Simulation summary

SCAN run on monoclinic C3 Ge1 O8 [C2] finished: average electron effective mass = 0.88 m_e
LDA run on B1 LaP finished: bulk modulus = 83 GPa; vs experiment: bulk modulus 67 GPa
GGA-PBE run on HgZn4S5 [I-4m2] finished: hole eff. mass (directional harmonic avg.) = 0.335 m_e
PBE0@PBE run on B1 N1 O2, two-dimensional structure, uniaxial strain εyy = +0.5%, y in-plane and ⊥ shortest lattice vector finished: calculated minimum direct band gap = 3.213 eV
HSE06@PBE run on BC2N [Pmm2], -2.25% biaxial strain in the (100) plane, other dimensions held finished: calculated Eg = 2.91 eV; vs experiment: unstrained BC2N (phase not stated): band gap 2.0 eV
GGA-PBEsol run on hexagonal Hf1 N1 [P-6m2] finished: polycrystalline longitudinal sound velocity = 5.792 km s⁻¹, S-wave velocity of the polycrystalline material = 3.315 km s⁻¹, Debye temperature (elastic) = 483.8 K; vs experiment: Hf1 N1 (B1, Fm-3m): Debye temperature 421 K (calorimetric, computed per mole of metal atoms, not per mole of all atoms, low-temperature specific heat)
GGA-PBEsol run on NbS2, sheet, on the lattice of HfS2 finished: electronic DOS in a window of about ±0.2 eV centered on the Fermi energy = 0.855 states/eV per atom
PET-OMat-S (machine-learned potential) run on tetragonal Ge2 Li3 [P4/mbm] finished: lowest q = 0 optical phonon frequency ν_opt (minus sign if imaginary) = 66.80 cm^-1
MACE-MPA-0 (machine-learned potential) run on rhombohedral Cd1 Mn1 Se2 [R-3m], +2.4% equibiaxial strain in (0001) finished: strain energy per atom = 7.606 meV/atom, direction-averaged in-plane stress σip (positive for tension) = 2.262 GPa
GLLB-SC run on SiO2 [Ima2], +0.8% biaxial strain in the (001) plane finished: calculated Eg = 10.32 eV; vs experiment: unstrained SiO2 (hexagonal, P3121): band gap 8.9 eV (direct)
PET-OMAD-S (machine-learned potential) run on hexagonal Al1 In1 N2 Zr4 [P-6m2] finished: formation energy per atom = -1.23 eV per atom
r2SCAN+SOC run on tetragonal Ru2 Ta1 Ti1 [P4/mmm], constrained to the TiWRu2 lattice finished: electronic DOS in a window of about ±0.2 eV centered on the Fermi energy = 0.729 states/eV per atom, mean Fermi velocity ⟨vF⟩ = 4.252 10⁵ m/s